DFT results

Formula	System	Functional	Result
polar orthorhombic (Pca21) Hf0.5Zr0.5O2 with Ce on 6.25% of the cation sites	clamped to the polar phase's (001) plane at -2% biaxial strain, in its own lowest orientation, one quasi-random Hf15Zr15Ce2O64 cell	r²SCAN+rVV10	average Bader charge of Ce 2.41 e; average Bader charge of Hf 2.73 e; average Bader charge of Zr 2.69 e; average Bader charge of O -1.34 e
antipolar orthorhombic (Pbca) ZrO2 with Ce on 12.5% of the cation sites, with the dopants filling adjacent cation planes in turn, normal to the polar phase's c axis	relaxed lattice, Zr28Ce4O64 simulation cell	r²SCAN+rVV10	average Bader charge of Ce 2.41 e; average Bader charge of Zr 2.69 e; average Bader charge of O -1.33 e